transition-state theory on RPBE//r²SCAN+rVV10 predicts that the reaction SnH3* → SnH* + H2(g) (elimination from an adsorbed fragment; the group's H leaves with one of its own H atoms) at the two atoms of one dimer (Si-SnH3 and Si-H) on hydrogen-passivated (2×1) reconstruction of the silicon (001) surface, outside the reaction site (2.36 nm² cell) (remark: not checked against measurements; a higher saddle may lie on the way; a lower path may exist; the surface rearranged as it relaxed) has a log10 k (k in s⁻¹) at 400 °C of 4.1, a log10 k (k in s⁻¹) at 600 °C of 6.1, a log10 k (k in s⁻¹) at 800 °C of 7.4 and a log10 k (k in s⁻¹) at 1000 °C of 8.2.
r²SCAN+rVV10 predicts that one triplet O2 molecule in borophosphosilicate glass (Si28B6P4O75, B:P:Si = 3:2:14) (at one cell's lowest site, centred 3.01 Å from the nearest atom of the undisturbed glass, closest contact O to O 3.05 Å, at rest) (remark: the glass is a bond-switching model; the search can miss sites where the gas takes an electron or reacts) has an ω_harm of the guest (highest mode, fixed host) of 1620 cm⁻¹, a harmonic vibrational frequency of the guest's 2nd highest mode with the glass atoms frozen of 120 cm⁻¹, a harmonic vibrational frequency of the guest's 3rd highest mode with the glass atoms frozen of 100 cm⁻¹, a 4th highest guest harmonic frequency in the frozen-host approximation of 70 cm⁻¹, a 5th highest guest harmonic frequency in the frozen-host approximation of 60 cm⁻¹ and a 6th highest guest harmonic frequency in the frozen-host approximation of 40 cm⁻¹.
ωB97M-V//ωB97X-D3(BJ) predicts that the gas-phase dissociation Ru(C4H6)⁺ → Ru + 1,3-C4H6⁺ (ligand: butadiene) (remark: not checked against measurements; unsure, as CCSD(T) disagrees; an atom's spin-orbit lowering may be too small) has a reaction energy for dissociation at 0 K of 4.76 eV.
r2SCAN meta-GGA gives interstitial H adjacent to a Cu dopant on a Ga site (H_i–Cu_Ga) in gallium monoarsenide (in its lowest form at each charge) an isotropic elastic dipole in charge state -1 with the Fermi level at the VBM (positive for lattice expansion) of 2.1 eV.
rev-vdW-DF2 predicts that the reaction Ni(dmap)2* + H* → Ni(dmap)* + Hdmap* on Ni(111) (Hdmap: 1-dimethylamino-2-propanol, dmap: 1-dimethylamino-2-propoxide) (remark: this method missed its lab check; the saddle is only one stage's, and another may be higher; DFT didn't follow the whole path) has an ETS − EIS, with the reactants adsorbed separately as the initial state of 0.95 eV.
HSE06 + Boltzmann transport with a constant relaxation time gives Ba2Nb5O9 (space group P4/mmm) (r2SCAN structure) (remark: the same calculation in r2SCAN missed its lab check on Hall coefficients for a constant mean free path; so anisotropic that a polycrystal's value can lie far from the mean) an initial slope dρ_H/dB of the ordinary Hall resistivity for B ∥ a at 295 K (negative if electron-like) of -7.32 ×10⁻¹⁰ m³/C, a RH (ordinary, B → 0, B ∥ c, T = 295 K, negative if electron-like) of -2.95 ×10⁻¹⁰ m³/C and a direction-averaged initial slope dρ_H/dB of the ordinary Hall resistivity at 295 K (negative if electron-like) of -5.86 ×10⁻¹⁰ m³/C.
rev-vdW-DF2 on r²SCAN+rVV10 geometries gives one Pd atom on free-standing monolayer 1T-HfSe2 with one Se vacancy in the upper face (remark: the same calculation in r2SCAN+rVV10 missed its lab check) an E_sheet + E_free atom − E_sheet+atom at the most stable site of 4.79 eV, a penetration transition-state energy vs. free atom of -3.08 eV, an energy at the most stable site relative to an adatom on the pristine sheet of -1.42 eV and an ETS for penetration vs. adatom on the pristine sheet of 0.28 eV.
a collision-limit estimate on ωB97M-V//PBE0-D3(BJ) predicts that the gas-phase reaction SF4 → SF3 + F (remark: not checked against measurements) has an upper bound on log10(k∞/s⁻¹) at 200 °C of -25.4, an upper bound on log10(k∞/s⁻¹) at 300 °C of -17.7 and an upper bound on log10(k∞/s⁻¹) at 400 °C of -12.4.
LC-ωPBE-D3(BJ)/SMD//B3LYP-D4 gives the aqueous cleavage of the Si-Ge bond of Si(OSiH3)3-GeH3 (a cluster model of SiGe under its native oxide) by water (3 further explicit waters, in pure water, an alternative to the lowest path found, direct path with no adduct) (remark: this method missed its lab check; ωB97M-V's barriers for Ge and SiGe are far above those from measured etch rates) a Gibbs energy of activation at 25 °C taken as the largest increase from the reactants or any preceding minimum of 108.9 kJ mol⁻¹.
HSE06 on r²SCAN+rVV10 geometries predicts that AlN with dual cation substitution by Mg (8.33%) and Ti (8.33%) in the layered-hexagonal (h-BN-type) phase, layers held planar (stress-free, one quasi-random Al40Mg4Ti4N48 cell) (remark: not checked against measurements) has a total energy relative to the wurtzite structure of 132.1 meV per formula unit.
r²SCAN ΔSCF predicts that a Si atom (bonded to 4 O at 1.61 to 1.63 Å; 3.5 Å into the amorphous SiO2 from the electrode's outer plane) in a stack of HfO2/SiO2 (both amorphous) between (001)-oriented TiN electrodes with O added at an areal density of 1.7 nm⁻² (remark: atoms' shifts narrowly missed their lab check; one small model of the interface; the shift's zero is unsure by a few tenths of an eV; the frozen core made Si's shifts 12% too large in test molecules) has a silicon 2p binding energy minus its average over the amorphous SiO2 region 3 to 5.5 Å away from the metal of -0.51 eV.
RPBE on rescaled r²SCAN geometries predicts that an unsupported (110) film with a thickness of 1.75 nm, made of gold (space group Fm-3m) (12 atomic layers) (remark: this method missed its lab check on elements' work functions) has a Φ of 4.82 eV.